First-principles data

At the GGA-PBEsol level, a (10-10) slab of Ag1 Cl6 Co1 Rb2 (space group P-3m1) (11.8 Å thin film) shows a surface energy of 0.11 J m-2.
According to WC, a (010) slab of Cd2 Mg1 S3 (space group Cmc2_1) (7.1 Å thin film) (remark: doubtful: it includes the strain energy of another functional's geometry) has a surface energy of 0.48 J m-2.